{"formula": "alpha-MnAs", "sg": "P63/mmc", "xc": "DFT (PBE)", "magnetic moment [μB/atom]": 1.4, "lab value": "saturation moment per atom = 1.65 μB (0 K, absolute saturation)"}